Calculated properties

| Crystal | Space group | System | Method | Result |
|---|---|---|---|---|
| WSeTe | P6̄m2, hexagonal | - | vdW-DF | E_f -0.13 eV/atom |
| WMo₂ | C2/m, monoclinic | +2% (001) biaxial strain | RPBE | mean density of states in a window of roughly ±0.2 eV centred on E_F 0.550 states/eV per atom |
| Hf₂VN₃ | P2₁/m, monoclinic | in the ferromagnetic phase | DFT-PBEsol | mean density of states in a window of roughly ±0.4 eV centred on E_F 0.446 states/eV per atom; spin polarization P close to the Fermi level 15.04 %; maximum spin magnetic moment on a single atom 0.933 Bohr magnetons |
| MgGeO₃ | R32, rhombohedral | - | DFT (r2SCAN) | average electron effective mass 0.33 m₀ |